| Crystal | Space group | Case | Functional | Remark | Result |
|---|---|---|---|---|---|
| tetragonal tin tetrafluoride | I4/mmm, #139 | biaxially strained by +1.6% in the (001) plane, cell otherwise fixed | PET-OMAD-S+D3(BJ) (machine-learned potential) | - | E(ε) − E(0) 5.663 meV per atom; average in-plane stress (tensile positive) 4.109 GPa |
| Ge5Si3C2 | R3m | +3% biaxial strain in the (0001) plane, other dimensions held | DFT (PBEsol) | doubtful | E(ε) − E(0) 17.58 meV per atom |
| trigonal MgZn2O3 | P-3m1, #164 | ε_biax = +4.5% in the (0001) plane | DFT (PBE) | - | E(ε) − E(0) 37.35 meV per atom; average in-plane stress (tensile positive) 12.39 GPa |
| orthorhombic Cd2Hg3Se2Te3 | Imm2, #44 | ε_biax = +1.5% in the (001) plane | DFT (PBE) | - | E(ε) − E(0) 1.768 meV per atom; average in-plane stress (tensile positive) 0.541 GPa |
| rhombohedral HgZnSSe | R3m, #160 | ε_biax = +1% in the (0001) plane | DFT (PBEsol) | - | E(ε) − E(0) 1.464 meV per atom; average in-plane stress (tensile positive) 0.977 GPa |
| monoclinic TaNb3As2P2 | Cm, #8 | ε_biax = +1% in the (001) plane | r2SCAN meta-GGA | - | E(ε) − E(0) 2.902 meV per atom; average in-plane stress (tensile positive) 2.897 GPa |
| RuCoNi2Si8 | R3m | +0.75% shear strain between [1-100] and [0001] | SevenNet-0 (machine-learned potential) | - | E(ε) − E(0) 0.039 meV per atom; τ 0.126 GPa |
| orthorhombic Cd2ZnSTe2 | Imm2, #44 | ε_biax = -1% in the (001) plane | PET-OMat-S+D3(BJ) (machine-learned potential) | - | E(ε) − E(0) 0.787 meV per atom; average in-plane stress (tensile positive) -0.460 GPa |
| monoclinic InGaPSb | Pm, #6 | uniaxially strained by -1.5% along [100] | PET-OMAD-S (machine-learned potential) | - | E(ε) − E(0) 0.854 meV per atom; uniaxial stress (tension positive) -0.672 GPa |
| AuHgSn8 | C222 | -1.6% uniaxial strain along [100] | PET-MAD-S 1.6 (machine-learned potential) | - | E(ε) − E(0) 0.837 meV per atom; uniaxial stress (tension positive) -0.628 GPa |
| InGa3As2Sb2 | Amm2 | +4.5% biaxial strain in the (010) plane | PET-OMat-S (machine-learned potential) | - | E(ε) − E(0) 33.52 meV per atom; average in-plane stress (tensile positive) 3.907 GPa |
| rhombohedral InAlPAs | R3m, #160 | ε_biax = +3% in the (0001) plane | optB88-vdW | - | E(ε) − E(0) 17.59 meV per atom; average in-plane stress (tensile positive) 3.569 GPa |
| tetragonal RuNi6Al | P4/mmm, #123 | +1.6% [110] uniaxial strain, lateral dimensions fixed | SevenNet-0 (machine-learned potential) | - | E(ε) − E(0) 2.434 meV per atom; uniaxial stress (tension positive) 4.233 GPa |
| cubic ZrCoBi | F-43m, #216 | ε_biax = +3% in the (110) plane | CHGNet 0.3.0 (machine-learned potential) | - | E(ε) − E(0) 7.315 meV per atom; average in-plane stress (tensile positive) 1.654 GPa |
| orthorhombic AuPb4 | Ccce, #68 | +5.4% shear, axes [100] and [001] | EAM (force field) | - | E(ε) − E(0) 2.483 meV per atom; τ 0.493 GPa |
| monoclinic Ge3Si3N8 | Pm, #6 | ε_biax = -1.5% in the (001) plane | DFT (PBEsol) | - | E(ε) − E(0) 6.514 meV per atom; average in-plane stress (tensile positive) -6.128 GPa |